Computed values

According to r2SCAN+rVV10//rev-vdW-DF2, the reaction W(CO)6(g) + 2 SiH3CH3(g) → WSi2(s) + 6 CO(g) + 2 H2(g) + 2 CH4(g) (remark: this method missed its lab check, putting depositions too far uphill) has a ΔEel for the reaction of 3.22 eV, a thermodynamic driving force as ΔG of reaction at 200 °C, each gas at 1 bar of -1.35 eV, a thermodynamic driving force as ΔG of reaction at 300 °C, each gas at 1 bar of -2.24 eV and a thermodynamic driving force as ΔG of reaction at 400 °C, each gas at 1 bar of -3.12 eV.
According to ωB97M-V//ωB97X-D3(BJ), the gas-phase dissociation ZnCl2(NHMe2)⁻ → ZnCl(NHMe2)⁻ (as loosely held pieces) + Cl (remark: not checked against measurements) has a ΔE of dissociation at 0 K of 3.37 eV.
At the ωB97M-V/SMD//B3LYP-D4 level, the splitting of the Ge–H bond in GeH2(GeH3)–H (a cluster mimicking Ge) by molecular water under aqueous conditions (microsolvated by 3 additional waters, in pure water, direct adduct-free channel) (remark: this method missed its lab check) shows a free energy of the pre-reaction complex with respect to the isolated reactants at 25 °C of 21.6 kJ mol⁻¹, a G(TS) − ΣG(isolated reactants) at 25 °C for Ge–O formation and Ge–H scission with transfer of 4 H of 189.3 kJ mol⁻¹ and a product-complex free energy at 25 °C, referenced to the free reactants of 20.6 kJ mol⁻¹.
At the r2SCAN with HSE06 band edges level, O-site F (F(O)) in cubic strontium titanate [Pm-3m] (remark: a further charge may be stable; this method missed its lab check) shows a highest stable charge state of 1 e and a lowest thermodynamically stable charge state of 0.00 e.
At the RPBE//rev-vdW-DF2 level, the CH2C(CH2)OH adsorbate on Ir(111) (remark: the same calculation in rev-vdW-DF2 missed its lab check) shows an E_form (ref. CH4(g), H2O(g), H2(g)) of 3.60 eV.
At the PBEsol on r2SCAN geometries level, slip by 1/3[-12-10] on (10-10) in ZnO [P63mc] (between atomic planes 1.87 Å apart, with 2×10²⁰ free electrons per cm³) (remark: not checked against measurements) shows an unstable stacking-fault energy, relaxed only along the normal of 1088 mJ/m².
At the DFT-r2SCAN level, a Ru interstitial defect (Ru(i)) in monoclinic hafnium oxide [P2_1/c] (M_tot = 1 μ_B at q = +1, M_tot = 0 μ_B at q = 0) (remark: the host also self-traps holes; from an extrapolated curve; such barriers missed their lab check, and real ones can be far lower) shows a classical hole capture barrier at charge 0 from the configuration coordinate diagram of 1.80 eV.
According to ωB97M-V//ωB97X-D3(BJ), gas-phase elimination of an atomic hydrogen anion from SiHF⁻ to leave SiF (remark: not checked against measurements) has a ΔE of dissociation at 0 K of 3.04 eV.
At the ωB97M-V/SMD//B3LYP-D4 level, the first transition state in the aqueous cleavage of the Si-C bond of Si(OH)3-C≡CH (a cluster model of a low-k film, as made or after a plasma) by OH⁻ (3 further explicit waters, etchant at 1 mol/L, associative path; at this point: Si-O forms and H transfer) shows a Si-C Wiberg bond order (bond to the leaving group) of 0.71, an IAO-derived charge of the silicon center of 1.77 e, an IAO partial charge of the leaving carbon atom of -0.45 e and a Wiberg bond order (WBO) of the forming silicon–oxygen bond of 0.21.
At the r2SCAN+rVV10 level, a free-standing (110) film of 16 cation layers cut from zinc blende (F-43m) GaN (clean slab, indexed to a 4.5 × 4.5 × 4.5 Å bulk cell) (remark: not checked against measurements) shows a mean metal–ligand bond distance ⟨d⟩ in metal layer 7 numbered from the surface and averaged over the two faces of 1.948 Å and a mean metal–ligand bond distance ⟨d⟩ in metal layer 8 numbered from the surface and averaged over the two faces of 1.948 Å.
According to r2SCAN+rVV10, the etch step (*C)2SiF2 + HF(g) → (*C)SiF3 + *CH (HF breaking the Si-C back bond; once the site has reacted with 1 HF) on 4H-SiC(0001) with a single hydrogen atom chemisorbed on each first-layer Si atom (simulation box with 0.98 nm² in-plane area) (remark: on the hexagonally stacked one of this polytype's two terraces) has a ΔZPE‡ (relative to the adsorbed state) of -0.09 eV, a ZPE(TS) − ZPE(separated reactants) of -0.04 eV and a vibrational zero-point correction to ΔE_ads of the unreacted molecule of 0.05 eV.
According to ωB97M-V//ωB97X-D3(BJ), the BH3⁺ + PH3 + 2e⁻ channel in electron ionization of gas-phase BH3(PH3) (remark: not checked against measurements) has a thermochemical threshold Eth(0 K) of 12.77 eV.
According to r2SCAN+rVV10, ZrO2 in the tetragonal P42/nmc structure with La replacing 6.25% of the cations, charge-balanced by vacancies on 1.56% of the O sites (Zr30La2O63 SQS supercell, one configuration, matched to the polar phase's (001) plane at -2% biaxial strain, own lowest-energy orientation) (remark: not checked against measurements) has a shortest edge length of the pseudo-cubic unit cell of 4.985 Å, a median of the three pseudocubic lattice parameters of 5.194 Å and a length of the longest pseudocubic cell edge of 5.255 Å.
According to HSE06 on r2SCAN geometries, the (110) antiphase boundary in indium phosphide [F-43m] (laterally shifted from the ideal geometry, 3% out-of-plane compression, constant-stress work term included) (remark: not checked against measurements) has a fault energy per unit area of 471 mJ/m².
According to r2SCAN+rVV10, the etch step (*N)SiF3 + FNO(g) → *N(NO) + SiF4(g) (FNO breaking the last Si-N back bond; once the site has reacted with 2 HF) on a-Si3N4 slab carrying 4.3 F and 4.3 NH per nm² of surface (Si site, reactant r(Si-F) = 1.57, 1.58, 1.58 Å and r(Si-N) = 1.67 Å, rupture of the 1.67 Å bond, A_cell = 1.16 nm²) (remark: not checked against measurements; one patch of a glass that a learned potential made; one site of one small amorphous model; the surface is metastable, as it has a lower form) has an E_ads = E(surface + reactant) − E(surface) − E(reactant) of -0.48 eV.
At the HISS level, oxygen vacancy near the a-HfO2/a-InGaZn4O7 interface (at a depth of 0.6 Å in amorphous InGaZn4O7 from interface 1, with 1 Ga, 1 Hf and 1 Zn nearest neighbors) (remark: one site in one model; shallow levels aren't counted; a nearby site is lower; a lower state of another sort isn't counted; includes a wider rearrangement of the stack; a lower structure may be missing) shows a stable defect charge from VBM to CBM of amorphous InGaZn4O7 of 2 e.